DFT results

formula	symmetry	case	theory	result
FeNiCuKrS4	P1	-	r²SCAN+rVV10	ΔH_f -0.34 eV atom⁻¹
Au7P6	Ibam	spin polarization neglected	r²SCAN+rVV10	volume per atom 19.2 A^3/atom